compound	symmetry	case	theory	remark	average volume per atom [Å^3/atom]
BP0.25N0.75	#11	random substitutional alloy	r2SCAN+rVV10	The cell didn't keep the structure that is given, since its atoms moved up to 1.9 Å from their sites and it was strained by 19%, so its values are those of a distorted form	13